Calculated properties

Q: What does vdW-DF give for orthorhombic Mg$_{2}$Cd$_{3}$AgCu$_{2}$ (C222) (remark: doubtful: it includes the strain energy of another functional's geometry)?
A: The energy of mixing from MgAg2Cu and MgCd2Cu in the I4/mmm structure is -8.516 meV/atom.